- NiCr2Ti3(PO4)6 [P1, triclinic]: r²SCAN+U shifted to the HSE06 gap calculated onset above band gap 0.04 eV, onset of direct absorption at 10 per μm 4.54 eV, direct absorption at 589 nm 4.4 per μm, efficiency of an ideal solar cell 0.5 μm thick by direct absorption 20.0 %
- Rb2Cr2US6 [C2/m, monoclinic]: r²SCAN+rVV10 shifted to the HSE06 gap calculated onset above band gap 0.11 eV, onset of direct absorption at 10 per μm 2.86 eV, direct absorption at 589 nm 1.4 per μm, efficiency of an ideal solar cell 0.5 μm thick by direct absorption 19.7 %
- Cu5PS4Cl2 [Amm2]: r²SCAN shifted to the HSE06 gap calculated onset above band gap 0.10 eV, onset of direct absorption at 10 per μm 3.06 eV, direct absorption at 589 nm 0.00 per μm, efficiency of an ideal solar cell 0.5 μm thick by direct absorption 8.5 %
- AuN2Te [P-1]: r²SCAN shifted to the HSE06 gap with spin–orbit coupling calculated onset above band gap 0.70 eV, onset of direct absorption at 10 per μm 1.84 eV, efficiency of an ideal solar cell 0.5 μm thick by direct absorption 14.1 %
- Hg3PI3 [Pm]: r²SCAN+rVV10 shifted to the HSE06 gap calculated onset above band gap 0.03 eV, onset of direct absorption at 10 per μm 2.36 eV, direct absorption at 589 nm 6.3 per μm, efficiency of an ideal solar cell 0.5 μm thick by direct absorption 28.9 %
- hexagonal trilithium phosphide: r²SCAN shifted to the HSE06 gap calculated onset above band gap 1.52 eV, onset of direct absorption at 10 per μm 2.98 eV, direct absorption at 589 nm 0.00 per μm, efficiency of an ideal solar cell 0.5 μm thick by direct absorption 2.5 %
- Nb4Ni5Sn5 [I-4, tetragonal]: r²SCAN shifted to the HSE06 gap calculated onset above band gap 0.25 eV, onset of direct absorption at 10 per μm 1.18 eV, direct absorption at 589 nm 75 per μm, efficiency of an ideal solar cell 0.5 μm thick by direct absorption 18.8 %
- Ca3PdAs2 [Pnma, orthorhombic]: r²SCAN shifted to the HSE06 gap calculated onset above band gap 0.02 eV, onset of direct absorption at 10 per μm 1.68 eV, direct absorption at 589 nm 27 per μm, efficiency of an ideal solar cell 0.5 μm thick by direct absorption 21.9 %
- ordered Sr0.375Ca0.625Te [R-3m, rhombohedral]: r²SCAN+rVV10 shifted to the HSE06 gap calculated onset above band gap 0.96 eV, onset of direct absorption at 10 per μm 3.39 eV, direct absorption at 589 nm 0.00 per μm, efficiency of an ideal solar cell 0.5 μm thick by direct absorption 1.7 %
- LuRu3O9 [P2_1/m, monoclinic]: r²SCAN shifted to the HSE06 gap calculated onset above band gap 0.08 eV, onset of direct absorption at 10 per μm 1.64 eV, direct absorption at 589 nm 42 per μm, efficiency of an ideal solar cell 0.5 μm thick by direct absorption 30.1 %
- CsInNbCl6 [C2/c, monoclinic]: r²SCAN+rVV10 shifted to the HSE06 gap calculated onset above band gap 0.10 eV, onset of direct absorption at 10 per μm 2.88 eV, direct absorption at 589 nm 0.00 per μm, efficiency of an ideal solar cell 0.5 μm thick by direct absorption 13.9 %
- Na2TlGaSe4 [I-42m]: r²SCAN+rVV10 shifted to the HSE06 gap calculated onset above band gap 0.38 eV, onset of direct absorption at 10 per μm 2.59 eV, direct absorption at 589 nm 0.00 per μm, efficiency of an ideal solar cell 0.5 μm thick by direct absorption 12.3 %
- wittichenite BiCu3S3: r²SCAN shifted to the HSE06 gap calculated onset above band gap 0.31 eV, onset of direct absorption at 10 per μm 2.45 eV, direct absorption at 589 nm 3.7 per μm, efficiency of an ideal solar cell 0.5 μm thick by direct absorption 19.2 %
- ZrSnSeS3 [Pmn2_1, orthorhombic]: r²SCAN+rVV10 shifted to the HSE06 gap calculated onset above band gap 0.72 eV, onset of direct absorption at 10 per μm 2.08 eV, direct absorption at 589 nm 10 per μm, efficiency of an ideal solar cell 0.5 μm thick by direct absorption 13.5 %
- SrAg2SiSe2S2 [C2, monoclinic]: r²SCAN shifted to the HSE06 gap calculated onset above band gap 1.37 eV, onset of direct absorption at 10 per μm 3.35 eV, direct absorption at 589 nm 0.15 per μm, efficiency of an ideal solar cell 0.5 μm thick by direct absorption 6.2 %
- SrPdCr2O8 [P-3]: r²SCAN shifted to the HSE06 gap calculated onset above band gap 0.39 eV, onset of direct absorption at 10 per μm 3.03 eV, direct absorption at 589 nm 0.00 per μm, efficiency of an ideal solar cell 0.5 μm thick by direct absorption 5.0 %
- Tl2U2HfSe6 [C2/m, monoclinic]: r²SCAN+rVV10 shifted to the HSE06 gap calculated onset above band gap 0.15 eV, onset of direct absorption at 10 per μm 0.89 eV, efficiency of an ideal solar cell 0.5 μm thick by direct absorption 19.4 %
- Rb4Fe2S5 [P-1, triclinic]: r²SCAN+rVV10 shifted to the HSE06 gap calculated onset above band gap 0.08 eV, onset of direct absorption at 10 per μm 3.03 eV, direct absorption at 589 nm 0.00 per μm, efficiency of an ideal solar cell 0.5 μm thick by direct absorption 10.5 %
- InGeS3 [P-31m, trigonal]: r²SCAN+rVV10 shifted to the HSE06 gap calculated onset above band gap 0.99 eV, onset of direct absorption at 10 per μm 3.13 eV, direct absorption at 589 nm 0.00 per μm, efficiency of an ideal solar cell 0.5 μm thick by direct absorption 3.9 %
- BiNiUO6 [P-3, trigonal]: r²SCAN+U shifted to the HSE06 gap calculated onset above band gap 0.39 eV, onset of direct absorption at 10 per μm 1.79 eV, efficiency of an ideal solar cell 0.5 μm thick by direct absorption 20.3 %
- Ca2CeS4 [Pbam, orthorhombic]: r²SCAN shifted to the HSE06 gap calculated onset above band gap 0.26 eV, onset of direct absorption at 10 per μm 2.89 eV, direct absorption at 589 nm 0.00 per μm, efficiency of an ideal solar cell 0.5 μm thick by direct absorption 11.8 %
- C34H20N2O8 [P-1, triclinic]: r²SCAN+rVV10 shifted to the HSE06 gap calculated onset above band gap 0.06 eV, onset of direct absorption at 10 per μm 2.48 eV, direct absorption at 589 nm 0.00 per μm, efficiency of an ideal solar cell 0.5 μm thick by direct absorption 15.6 %
- PbHSe [P2_1/c, monoclinic]: r²SCAN+rVV10 shifted to the HSE06 gap calculated onset above band gap 0.02 eV, onset of direct absorption at 10 per μm 2.26 eV, efficiency of an ideal solar cell 0.5 μm thick by direct absorption 26.3 %
- Sc3AlC3 [Pnma, orthorhombic]: r²SCAN shifted to the HSE06 gap calculated onset above band gap 0.10 eV, onset of direct absorption at 10 per μm 1.41 eV, direct absorption at 589 nm 19 per μm, efficiency of an ideal solar cell 0.5 μm thick by direct absorption 19.4 %